Formula	System	Theory	Remark	B_VRH [GPa]	Arithmetic mean of the Voigt and Reuss shear moduli [GPa]
polar orthorhombic (Pca21) HfO₂ with Mg on 6.25% of the cation sites and Nb on 12.5% of the cation sites	unstressed, disorder represented by a single Hf₂₆Nb₄Mg₂O₆₄ quasirandom cell	LDA	not checked against measurements	221	112